Simulation summary

optB88-vdW//r²SCAN+rVV10 run on amorphous SiO2 with 4.1 OH nm⁻² after the reaction O-H* + MoOCl4 → O-MoOCl3* + HCl, H2 adsorbed, slab cell with a surface area of 1.45 nm² (remark: not checked against measurements; one patch of a glass that a learned potential made; the slab has a lower form) finished: E_ads of the molecule (negative = bound) = -0.03 eV
r²SCAN+rVV10 run on bare (0001) face of ruthenium, HfCl4 adsorbed on a full inhibitor layer of acetylacetone (enol) (bound by Hacac → C5H7O2* + ½ H2; 2.5 per nm²), slab cell with a surface area of 1.57 nm² (remark: not checked against measurements) finished: E_ads of the molecule (negative = bound) = -1.33 eV
rev-vdW-DF2//r²SCAN+rVV10 run on bare (110) face of tungsten, (cyclopentadienyl)tris(dimethylamido)hafnium adsorbed on a full inhibitor layer of iodoethane (bound by EtI → C2H4* + I* + ½ H2; 2.7 per nm²), slab cell with a surface area of 1.48 nm² (remark: not checked against measurements) finished: E_ads of the molecule (negative = bound) = -0.65 eV
HSE06-D3(BJ)//r²SCAN+rVV10 run on amorphous Si3N4 with 4.3 NH2 and 4.3 NH per nm², 1,3-diisopropylimidazol-2-ylidene adsorbed, 2.33 nm² cell (remark: not checked against measurements; one patch of a glass that a learned potential made; the slab has a lower form) finished: E_ads of the molecule (negative = bound) = -1.21 eV